OH-terminated SiO2(101) (α-cristobalite, single silanols, 4.9 OH nm⁻²), etch step (*O)2TiF2 + HF(g) + H2O(g) → (*O)TiF3 + *OH + H2O(g) (HF breaking the Ti-O back bond, with H2O as the proton's relay; once the site has reacted with 1 HF; Ti in place of the reacting Si atom; the site also has a dative bond to *OH), supercell cross-section 1.63 nm² by transition-state theory on RPBE//r2SCAN+rVV10 (remark: r2SCAN+rVV10 missed its lab check on barriers; the products lie above the transition state) => log10 of the elementary-step rate constant in s⁻¹ from the adsorbed state at T = 25 °C 5.4, log10 of the elementary-step rate constant in s⁻¹ from the adsorbed state at T = 250 °C 9.1, log10 of the elementary-step rate constant in s⁻¹ from the adsorbed state at T = 600 °C 11.0
otherwise Cl-covered Si(001)-2×1, reaction Ge2H6(g) → GeH3* + GeH3* (dissociative adsorption) at the two atoms of one dimer (bare Si and bare Si), 2.36 nm² cell by transition-state theory on rev-vdW-DF2//r2SCAN+rVV10 (remark: r2SCAN+rVV10 missed its lab check on barriers; a lower path may exist) => log10 k_ads→TS (k in s⁻¹) at 800 °C 8.7, log10 k_ads→TS (k in s⁻¹) at 1000 °C 9.4